Simulation summary

- TaMn2Ga in P4/mmm: MS0 (remark: doubtful: it relaxed to a cell whose proportions differ from the given one's by over 8%) magnetic moment 0.47 μB per atom
- Fe5Ga in Cmmm: optB88-vdW magnetic moment 1.74 μB per atom